First-principles data

[r2SCAN] orthorhombic manganese vanadium platinum carbide MnV4PtC2 in Immm, no. 71 (remark: doubtful: the cell and its end members may not have kept one structure): ΔE_mix vs. Immm V5PtC2 and Immm Mn5PtC2 = -40.10 meV per atom